DFT results

Within a thermal average over PBEsol's bands (fitted to HSE06's, with spin-orbit coupling), CaZn2AsP [P3m1, No. 156] (carriers: holes) is found to have a HSE06 hole conductivity mass m*_cond of 0.340 mₑ.